Computed values

At the optB88-vdW level, triclinic Ge7SbSSe6Te (space group #1) (middle pair) (remark: doubtful: it includes the strain energy of another functional's geometry) shows a pair interaction energy E_int (negative values indicate attraction) of -0.175 eV.

At the DFT (r2SCAN) level, triclinic Pb5GaSTe5 (space group #1) (close pair) (remark: doubtful: the reference from which the result counts may be unsound) shows a pair interaction energy E_int (negative values indicate attraction) of -0.271 eV.

At the DFT (PBEsol) level, triclinic Al5SiAs2Sb4 (space group #1) (close pair) (remark: doubtful: the reference from which the result counts may be unsound) shows a pair interaction energy E_int (negative values indicate attraction) of 0.022 eV.

According to DFT (PBEsol), orthorhombic Nb2Si25C27 (space group #44) (close pair) has a pair interaction energy E_int (negative values indicate attraction) of -0.462 eV.

At the vdW-DF2 level, monoclinic SnGa8Fr6 (space group #8) (middle pair) (remark: doubtful: it includes the strain energy of another functional's geometry) shows a pair interaction energy E_int (negative values indicate attraction) of -0.185 eV.

At the GFN1-xTB (tight binding) level, triclinic SnPb6PTe6 (space group #1) (close pair) (remark: doubtful) shows a pair interaction energy E_int (negative values indicate attraction) of 0.810 eV.

At the PET-OMat-S (machine-learned potential) level, Ti2V13W12 (space group I4/mmm) (close pair) shows a pair interaction energy E_int (negative values indicate attraction) of -0.013 eV.

According to mBEEF, trigonal Si10C9Br (space group #156) (middle pair) (remark: doubtful: it includes the strain energy of another functional's geometry) has a pair interaction energy E_int (negative values indicate attraction) of -0.868 eV.

At the hybrid DFT (HSE06) level, monoclinic Al2In2Sc4ON7 (space group #8) (close pair) (remark: doubtful: it includes the strain energy of another functional's geometry) shows a pair interaction energy E_int (negative values indicate attraction) of 0.352 eV.

According to MACE-MPA-0 (machine-learned potential), monoclinic Al8ZrB18 (space group #15) (middle pair) has a pair interaction energy E_int (negative values indicate attraction) of 0.152 eV.

According to AM05, monoclinic B24C5As (space group #8) (far pair) (remark: doubtful: it includes the strain energy of another functional's geometry) has a pair interaction energy E_int (negative values indicate attraction) of -0.404 eV.

According to hybrid DFT (HSE06), triclinic Ge8Ru2AsP7 (space group #1) (close pair) (remark: doubtful: the reference from which the result counts may be unsound) has a pair interaction energy E_int (negative values indicate attraction) of -0.006 eV.

According to DFT (PBEsol), triclinic AuSi7C8 (space group #1) (middle pair) has a pair interaction energy E_int (negative values indicate attraction) of -0.488 eV.

At the DFT (r2SCAN) level, monoclinic AgCu8Au9 (space group #8) (far pair) (remark: doubtful: the cell, or its vacuum, may be too small for this result) shows a pair interaction energy E_int (negative values indicate attraction) of 0.121 eV.

According to PET-MAD-S 1.6 (machine-learned potential), tetragonal AuPd5Mg2Ca4As8 (space group #111) (far pair) has a pair interaction energy E_int (negative values indicate attraction) of -0.001 eV.

According to hybrid DFT (HSE06), triclinic ZnHg2Cd3SbSe5 (space group #1) (middle pair) (remark: doubtful: it includes the strain energy of another functional's geometry) has a pair interaction energy E_int (negative values indicate attraction) of -0.730 eV.

At the WC level, orthorhombic GaAl5Ni4Pt2 (space group #44) (middle pair) (remark: doubtful: it includes the strain energy of another functional's geometry) shows a pair interaction energy E_int (negative values indicate attraction) of 0.158 eV.

According to HSE06+D3, trigonal Ga9TeSe5S3 (space group #143) (far pair) (remark: doubtful: the reference from which the result counts may be unsound) has a pair interaction energy E_int (negative values indicate attraction) of -0.027 eV.

At the r²SCAN+rVV10 level, K9Ba9Sb8Te (space group R3m) (close pair) (remark: doubtful) shows a pair interaction energy E_int (negative values indicate attraction) of 0.133 eV.

According to hybrid DFT (HSE06), triclinic Al11Co7Ge (space group #2) (far pair) (remark: doubtful: it includes the strain energy of another functional's geometry) has a pair interaction energy E_int (negative values indicate attraction) of 0.148 eV.

According to PET-OMat-S (machine-learned potential), monoclinic V2Sr3AsO7 (space group #8) (middle pair) has a pair interaction energy E_int (negative values indicate attraction) of -1.104 eV.

At the DFT (PBEsol) level, orthorhombic Ir8Nb2PbMg5 (space group #42) (close pair) (remark: doubtful) shows a pair interaction energy E_int (negative values indicate attraction) of 0.736 eV.

At the DFT (LDA) level, a sheet of Ge9S9AsSe8 (middle pair) (remark: doubtful: it includes the strain energy of another functional's geometry) shows a pair interaction energy E_int (negative values indicate attraction) of -0.652 eV.

According to PET-OMAD-S (machine-learned potential), triclinic GaZn7Pd4La (space group #1) (middle pair) (remark: doubtful) has a pair interaction energy E_int (negative values indicate attraction) of -0.003 eV.